lone Cl ad-atom on Pd(111)
functional: PBEsol
nearest-neighbor Pd distance at the saddle point of the minimum-barrier hop: 2.34 Å
Δz from the clean surface's topmost atom, at the saddle point of the hop with the lowest activation energy: 1.88 Å
q_Bader at the saddle point of the easiest hop: -0.34 e
adatom spin moment magnitude (Hirshfeld) at the lowest-barrier hopping saddle point: 0.00 Bohr magnetons